PBEsol run on tetragonal GaNiMg (I4mm, no. 107), lattice fixed to that of MgPdGa finished: B0 = 54 GPa
r²SCAN+rVV10 run on cubic AsS (Fm-3m, no. 225) finished: average electron speed at the Fermi level = 12.27 10⁵ m/s